Calculated properties

DFT (PBEsol) predicts that Mg3STe2 in I-4m2, no. 119 has an isotropic shear modulus μ (Hill approximation) of 12.70 GPa, a Young's modulus (Voigt–Reuss–Hill average) of 34.59 GPa, a second-order elastic constant C11 of 65.77 GPa, a second-order elastic constant C12 of 27.99 GPa and a second-order elastic constant C13 of 37.16 GPa.
DFT (r2SCAN) gives AlCu3 in P-6m2, no. 187 a volume per atom of 12.3 A^3/atom.
DFT (PBEsol) gives ZrPtGe in F-43m, no. 216 a lattice parameter a of 6.133 angstrom, a mass per unit volume of 10.33 g cm⁻³, an avg. NN distance rNN of 2.656 angstrom, a minimum first-shell coordination distance d_min of Ge of 2.656 angstrom and a largest Ge–ligand distance in the first coordination shell of 2.656 angstrom.
DFT (r2SCAN) gives hcp Zn in P63/mmc a ρλ product along [001] of 7.037 10⁻¹⁶ Ω m².